Computed values

1. adsorbed HCO on Ni–Si-terminated NiSi(010) (lattice constants ordered b < a < c): rev-vdW-DF2 q_ads (Bader) -1.53 e, adsorption-induced work function change at a coverage of one adsorbate per 1.16 nm² -0.02 eV, maximum harmonic vibrational wavenumber of the adsorbate 2995 1/cm
2. MgCp2 adsorbed on bare Co(0001), coverage 1.19 per nm², intact: r²SCAN+rVV10 (remark: partly dissociated, with a bond stretched by over 18%; at best metastable, as a reacted form is lower in r2SCAN+rVV10) adsorbate net charge from Bader analysis 0.20 e, ΔΦ_ads -1.49 eV, adsorbate magnetic moment, Hirshfeld spin analysis, magnitude 0.14 μB
3. acetylacetone (enol) adsorbed on a free monolayer of WS2, coverage 0.72 per nm², intact: r²SCAN+rVV10 adsorbate net charge from Bader analysis -0.01 e, vacuum level shift ΔE_vac due to adsorption -0.22 eV
4. CH adsorbed on N/Ti-terminated TiN(100): rev-vdW-DF2 q_ads (Bader) -0.28 e, adsorption-induced work function change at a coverage of one adsorbate per 1.07 nm² 0.20 eV, maximum harmonic vibrational wavenumber of the adsorbate 2890 1/cm
5. HNMe2 adsorbed on a free monolayer of MoS2, with one top S in 16 missing, coverage 0.72 per nm², intact: r²SCAN+rVV10 adsorbate net charge from Bader analysis 0.05 e, vacuum level shift ΔE_vac due to adsorption -0.40 eV
6. BBB adsorbed on Al-terminated γ-TiAl(110): rev-vdW-DF2 q_ads (Bader) -3.74 e, adsorption-induced work function change at a coverage of one adsorbate per 1.37 nm² 0.15 eV, maximum harmonic vibrational wavenumber of the adsorbate 1180 1/cm
7. cyclic CH(Si)CHCHCHCH adsorbed on Si-terminated Mo3Si(110): rev-vdW-DF2 q_ads (Bader) -0.07 e, adsorption-induced work function change at a coverage of one adsorbate per 1.35 nm² -0.33 eV, maximum harmonic vibrational wavenumber of the adsorbate 3142 1/cm
8. SiF/Mo(110) adsorption system: rev-vdW-DF2 q_ads (Bader) -0.34 e, adsorption-induced work function change at a coverage of one adsorbate per 1.12 nm² 0.35 eV, maximum harmonic vibrational wavenumber of the adsorbate 844 1/cm
9. CH2CH(CH)O/Ir(111) adsorption system: rev-vdW-DF2 q_ads (Bader) -0.50 e, adsorption-induced work function change at a coverage of one adsorbate per 1.03 nm² -0.62 eV, maximum harmonic vibrational wavenumber of the adsorbate 2989 1/cm
10. AlMe3 adsorbed on hydroxylated monoclinic HfO2(-111), with 2.3 terminal OH, 2.3 bridging OH and 2.3 H2O per nm², coverage 0.76 per nm², intact: r²SCAN+rVV10 (remark: a bond of the surface opens) adsorbate net charge from Bader analysis 0.04 e, vacuum level shift ΔE_vac due to adsorption 0.39 eV
11. 3-hexyne adsorbed on β-Si3N4(0001) with 6.0 F and 6.0 NH per nm², coverage 0.67 per nm², intact: r²SCAN+rVV10 adsorbate net charge from Bader analysis 0.04 e, vacuum level shift ΔE_vac due to adsorption -0.09 eV
12. aniline adsorbed on α-cristobalite SiO2(101) with 4.9 Si-CH3 per nm², coverage 0.61 per nm², intact: r²SCAN+rVV10 adsorbate net charge from Bader analysis 0.00 e, vacuum level shift ΔE_vac due to adsorption 0.28 eV
13. W(CH3C(CH2)(CH3)N)((CH3)3CN) adsorbed on W(110): rev-vdW-DF2 (remark: a ligand is bound by another atom than usual) q_ads (Bader) -2.06 e, adsorption-induced work function change at a coverage of one adsorbate per 1.78 nm² -1.12 eV, maximum harmonic vibrational wavenumber of the adsorbate 3009 1/cm
14. HfBr4 adsorbed on OH-terminated 4H-SiC(0001), with one OH on each top Si atom, coverage 1.02 per nm², intact: r²SCAN+rVV10 (remark: an idealized termination) adsorbate net charge from Bader analysis 0.02 e, vacuum level shift ΔE_vac due to adsorption 1.97 eV
15. CHCHCHCH/Ru(0001) adsorption system: rev-vdW-DF2 q_ads (Bader) -0.81 e, adsorption-induced work function change at a coverage of one adsorbate per 1.02 nm² -0.65 eV, maximum harmonic vibrational wavenumber of the adsorbate 3056 1/cm
16. CHCHCHCHCHO adsorbed on Rh(111): rev-vdW-DF2 q_ads (Bader) -0.61 e, adsorption-induced work function change at a coverage of one adsorbate per 1.01 nm² -0.78 eV, maximum harmonic vibrational wavenumber of the adsorbate 3035 1/cm
17. AlH(acac) surface species on the (111) facet of Ni, acac: acetylacetonate: rev-vdW-DF2 q_ads (Bader) 0.81 e, adsorption-induced work function change at a coverage of one adsorbate per 0.85 nm² -1.49 eV, maximum harmonic vibrational wavenumber of the adsorbate 3119 1/cm
18. atomic fluorine adsorbate on unpassivated NiO(100), coverage 0.73 per nm²: r²SCAN+rVV10 (remark: the gap nearly closes, so it's sensitive to the cell and method; no Hubbard U) adsorbate net charge from Bader analysis -0.71 e, vacuum level shift ΔE_vac due to adsorption 0.75 eV, adsorbate magnetic moment, Hirshfeld spin analysis, magnitude 0.15 μB
19. Si(100)-(2×1) with one H on each dimer atom and adsorbed MoCl5, coverage 0.85 per nm², intact: r²SCAN+rVV10 (remark: the gap nearly closes, so it's sensitive to the cell and method) adsorbate net charge from Bader analysis -0.23 e, vacuum level shift ΔE_vac due to adsorption 0.35 eV, adsorbate magnetic moment, Hirshfeld spin analysis, magnitude 1.03 μB
20. CH2C adsorbed on the Al/Co termination of CoAl(110): rev-vdW-DF2 q_ads (Bader) -0.87 e, adsorption-induced work function change at a coverage of one adsorbate per 0.91 nm² -0.30 eV, maximum harmonic vibrational wavenumber of the adsorbate 3041 1/cm
21. atomic O adsorbed on θ-TaN(0001), with a full layer of NH in the places of the next N, coverage 1.12 per nm²: r²SCAN+rVV10 (remark: the program warned about an electronic state; an idealized termination; a bond of the surface opens) adsorbate net charge from Bader analysis -1.04 e, ΔΦ_ads 0.67 eV, adsorbate magnetic moment, Hirshfeld spin analysis, magnitude 0.00 μB
22. BF3 adsorbed on the clean RuAl(110) surface, coverage 1.00 per nm², intact: r²SCAN+rVV10 adsorbate net charge from Bader analysis -0.70 e, ΔΦ_ads 0.27 eV
23. CH4 adsorbate on the (110) face of fluorinated rutile TiO2, 5.2 terminal F/nm² and 5.2 bridging F/nm², coverage 0.87 per nm², intact: r²SCAN+rVV10 (remark: the surface is metastable, as it has a lower form) adsorbate net charge from Bader analysis 0.01 e, vacuum level shift ΔE_vac due to adsorption -0.04 eV
24. AlCpCl adsorbed on Al-terminated Al3Ta(110): rev-vdW-DF2 q_ads (Bader) -0.49 e, adsorption-induced work function change at a coverage of one adsorbate per 1.4 nm² -0.30 eV, maximum harmonic vibrational wavenumber of the adsorbate 3132 1/cm
25. AlMe2(OiPr) adsorbed on fluorinated monoclinic ZrO2(-111), with 18.0 F per nm², coverage 0.75 per nm², intact: r²SCAN+rVV10 (remark: the surface is metastable, as it has a lower form; a bond of the surface opens) adsorbate net charge from Bader analysis 0.26 e, vacuum level shift ΔE_vac due to adsorption -0.49 eV
26. aniline adsorbed on Si0.5Ge0.5(100)-(2×1), with one Cl on each dimer atom, coverage 0.82 per nm², intact: r²SCAN+rVV10 (remark: one random arrangement of the alloy) adsorbate net charge from Bader analysis 0.04 e, vacuum level shift ΔE_vac due to adsorption -0.91 eV
27. HF adsorbed on fluorinated bixbyite Y2O3(111) with 9.3 F per nm², coverage 0.52 per nm², intact: r²SCAN+rVV10 (remark: one of several forms of this termination; at best metastable, as a reacted form is lower in r2SCAN+rVV10) adsorbate net charge from Bader analysis -0.04 e, vacuum level shift ΔE_vac due to adsorption 0.15 eV
28. CH2CCCHCHCHCC adsorbed on the Al/Ir termination of IrAl(110): rev-vdW-DF2 q_ads (Bader) -2.03 e, adsorption-induced work function change at a coverage of one adsorbate per 1.02 nm² -0.85 eV, maximum harmonic vibrational wavenumber of the adsorbate 3093 1/cm
29. SiMe2Cl2 adsorbed on hydroxylated α-Al2O3(0001), with 15.3 bridging OH per nm², coverage 0.73 per nm², intact: r²SCAN+rVV10 adsorbate net charge from Bader analysis 0.00 e, vacuum level shift ΔE_vac due to adsorption 0.42 eV
30. Ru(CO) adsorbed on Ru/Si-terminated CsCl-type RuSi(110): rev-vdW-DF2 q_ads (Bader) -0.66 e, adsorption-induced work function change at a coverage of one adsorbate per 0.97 nm² 0.14 eV, maximum harmonic vibrational wavenumber of the adsorbate 1921 1/cm
31. CH3CH adsorbed on Si-terminated MnP-type RhSi(011) (axes b < a < c): rev-vdW-DF2 q_ads (Bader) -0.74 e, adsorption-induced work function change at a coverage of one adsorbate per 1.58 nm² -0.17 eV, maximum harmonic vibrational wavenumber of the adsorbate 2986 1/cm
32. SiH3SiH adsorbed on Si-terminated ZrSi2(021) (axes c < a < b): rev-vdW-DF2 (remark: a bond is so stretched that an adsorbate may be little more than its pieces) q_ads (Bader) -0.30 e, adsorption-induced work function change at a coverage of one adsorbate per 0.92 nm² -0.28 eV, maximum harmonic vibrational wavenumber of the adsorbate 2181 1/cm